DFT results

| crystal | case | method | remark | quadrupole coupling C_Q of ⁷¹Ga [MHz] | field-gradient asymmetry η |
|---|---|---|---|---|---|
| low-density a-InGaZnO4 (ρ = 5.53 g/cm³) | Ga atom (neighbours O at 1.83, 1.83 and 1.86 Å; H at 1.64 Å; nearest metal Zn at 3.09 Å; 1.64 Å from the defect) at an O vacancy holding two H (charge +2; as one H on metal and a hydroxyl; the missing O was bonded to 1 Ga and 2 Zn; nearest metals Ga at 2.1 Å, Zn at 2.2 Å, Zn at 2.5 Å, Zn at 3.3 Å and Ga at 3.9 Å) | HSE06 on r2SCAN geometries | such values missed their lab check; a learned potential made the glass | -12.9 | 0.38 |